Simulation summary

| Formula | Space group | System | Functional | Remark | Result |
|---|---|---|---|---|---|
| In<sub>x</sub>Ga<sub>1−x</sub>As (x = 0.5625)/AlAs<sub>1−x</sub>Sb<sub>x</sub> (x = 0.25) interface grown on InP(001) | - | - | HSE06 with spin–orbit coupling | - | conduction band discontinuity ΔE<sub>c</sub> (positive if higher in AlAs<sub>0.75</sub>Sb<sub>0.25</sub>) 0.712 eV; valence band discontinuity ΔE<sub>v</sub> (positive if higher in In<sub>0.5625</sub>Ga<sub>0.4375</sub>As) 0.187 eV; calculated bandgap of In<sub>0.5625</sub>Ga<sub>0.4375</sub>As 0.601 eV; calculated bandgap of AlAs<sub>0.75</sub>Sb<sub>0.25</sub> 1.50 eV |
| V<sub>5</sub>Ti<sub>3</sub>C<sub>3</sub> | P4/mmm | - | r²SCAN | - | heat of formation -0.55 eV/atom |
| 4H SiC(11-20)/TlF(100) | - | - | r2SCAN+rVV10 with HSE06 band edges | - | valence band discontinuity ΔE<sub>v</sub> (positive if higher in SiC) 1.03 eV; conduction band discontinuity ΔE<sub>c</sub> (positive if higher in SiC) 0.676 eV |
| CaO<sub>2</sub>H<sub>2</sub>(0001)/CdTe(111)B junction | - | - | r2SCAN+rVV10 | - | work of separation 0.552 J/m^2; shortest interatomic distance across the interface 2.32 Å; interface dipole -2.43 eV |
| GaAs/AlP interface grown on AlP(110) | - | - | HSE06 with spin–orbit coupling | - | conduction band discontinuity ΔE<sub>c</sub> (positive if higher in AlP) -0.366 eV; valence band discontinuity ΔE<sub>v</sub> (positive if higher in GaAs) 1.38 eV; calculated bandgap of GaAs 1.24 eV; calculated bandgap of AlP 2.25 eV |
| ReBa<sub>3</sub>N<sub>4</sub>Br | Pnma | - | r2SCAN+rVV10 | - | magnetization M 0.00 μ_B/atom |
| Ba2Mn3Sb2O2 | I4/mmm | - | r²SCAN | - | heat of formation -1.50 eV/atom |
| P4/nmm BiOCl(001) on P63/mmc MoSe2(0001) | - | - | r2SCAN+rVV10 with HSE06 band edges | - | valence band discontinuity ΔE<sub>v</sub> (positive if higher in BiOCl) -2.89 eV; conduction band discontinuity ΔE<sub>c</sub> (positive if higher in BiOCl) -0.924 eV |
| monolayer WS<sub>2</sub> stacked on monolayer WSe<sub>2</sub> | - | - | r2SCAN+rVV10 with HSE06 band edges | - | conduction band discontinuity ΔE<sub>c</sub> (positive if higher in WS<sub>2</sub>) -0.280 eV |
| KNbO<sub>3</sub>(100)/BaSnO<sub>3</sub>(100) junction | - | - | r2SCAN+rVV10 | - | work of separation 1.18 J/m^2; shortest interatomic distance across the interface 2.07 Å; interface dipole -2.23 eV |
| TiSi<sub>2</sub>(010) [Cmcm]/monoclinic HfO<sub>2</sub>(10-1) junction, lattice match 2 | - | - | r2SCAN+rVV10 | - | shortest interatomic distance across the interface 1.88 Å; interface dipole 0.261 eV |
| CrTiB<sub>3</sub> | Cmcm | - | r²SCAN | - | incompressibility 205 GPa |
| Ir(110)/TiSe(10-10) junction | - | - | r2SCAN+rVV10 | - | work of separation 3.97 J/m^2; shortest interatomic distance across the interface 2.44 Å; contact potential difference V<sub>CPD</sub> 1.10 eV |
| HoCoNi2B2 | Cmmm | (111) surface, no spin | LDA | - | surface energy per unit area 2.42 J/m^2 |
| KCl(110)/BaCeO<sub>3</sub>(001) junction, lattice match 2 | - | - | r2SCAN+rVV10 | - | work of separation 0.732 J/m^2; shortest interatomic distance across the interface 2.79 Å; interface dipole -0.476 eV |
| CoSi<sub>2</sub>(111) on top of Ca<sub>4</sub>P<sub>2</sub>O(001) | - | - | r2SCAN+rVV10 with HSE06 band edges | this method failed a lab check: a barrier's change between two metals on one substrate | n-type barrier height 0.732 eV; p-type barrier height 1.30 eV |